Simulation summary

Compound	Case	Functional	Remark	Result
α-cristobalite SiO2(101) with 4.9 single silanols per nm²	O atom (in Cl3H2HfO3Zr; bonded to H, Zr and Hf) of the adsorbed product of the step Zr-O-H* + HfCl4 → Zr-O-HfCl3* + HCl (earlier: ZrCl4 binds at O-H and loses Cl as HCl, then H2O replaces the grafted group's Cl with OH, releasing HCl (three times)), coverage 0.61 per nm²	r²SCAN ΔSCF on r²SCAN+rVV10 geometries	not checked against measurements; the product may have lower forms	O 1s XPS peak shift in binding energy, referenced to O with 2 bonded H neighbours in H2O vapour -1.42 eV; O 1s binding-energy shift excluding final-state relaxation, relative to O coordinated to 2 H in gaseous H2O 1.29 eV; final-state contribution to the O 1s core-level shift relative to O bonded to 2 H in gas-phase H2O -2.71 eV
monoclinic HfO2	oxygen-site sulfur, 3-coordinate O site, mean O–Hf bond length 2.08 Å, spin-only moments 0 μB (charge +2) and 1 μB (charge +1)	DD-r²SCAN	it has rearranged away from the named sites; a lower electronic state was found; one charge is never the lowest (negative U); such barriers missed their lab check, and real ones can be far lower	Marcus activation energy for electron capture by the defect in charge state +2 0.17 eV
a-InGaZnO4 (6.9 OH/nm²)	surface O atom (bonded to 2 Ga, and to Zn of the adsorbate; 1.2 Å below the adsorbate-free surface's top heavy atom) beside the adsorbed product of the step O-ZnEt* + H2O → O-Zn(OH)* + C2H6 (earlier: ZnEt2 binds at O-H and loses Et as C2H6), coverage 0.86 × 10¹⁴ cm⁻²	r²SCAN ΔSCF on r²SCAN+rVV10 geometries	its lab check passed, but had no case like this; one small patch, and a learned potential made the glass; the surface is metastable, as it has a lower form; the product may have lower forms	binding energy E_b of the oxygen 1s level with respect to the vacuum level of the surface without adsorbates (calibrated to one measured line) 535.74 eV; O 1s CLS relative to the substrate component 1.19 eV; O 1s initial-state shift vs. the substrate line 0.62 eV; screening component of the substrate-referenced oxygen 1s binding-energy shift 0.57 eV
OSiO on Ru(10-15)	-	rev-vdW-DF2	-	sum of net atomic Bader charges over the adsorbate -0.57 e; ΔΦ upon adsorption (1 adsorbate per 1.35 nm²) 0.29 eV; highest adsorbate normal-mode frequency (harmonic approximation) 933 cm-1
ionizing electron–W(CO)3(NH3) collision producing W(CO)3 + NH3⁺ + 2e in the gas phase	-	ωB97M-V//ωB97X-D3(BJ)	not checked against measurements	thermochemical threshold E_th(0 K) 11.71 eV
Cp adsorbed on Si-terminated IrSi(011) (axes b < a < c)	-	rev-vdW-DF2	-	shortest adsorbate-to-substrate C–Ir bond distance 2.22 Å; shortest adsorbate-to-substrate C–Si bond distance 1.93 Å; r_max(C–C), adsorbate-internal bonds 1.55 Å